At the HSE06 level, the Te<sub>O</sub> defect in bixbyite In<sub>2</sub>O<sub>3</sub> (charge +1, spin 1/2, about C1 symmetry, nucleus: In with 6 O at 2.12 to 2.25 Å, 4.24 Å from the atom with the most spin) (remark: this charge is never the stable one; the isotropic part lacks core polarization) shows a principal ¹¹⁵In hyperfine coupling constant of smallest magnitude of 79.0 MHz, an indium-115 hyperfine tensor eigenvalue with the second-largest absolute value of 79.6 MHz and a largest-magnitude principal value of the ¹¹⁵In hyperfine tensor of 97.4 MHz.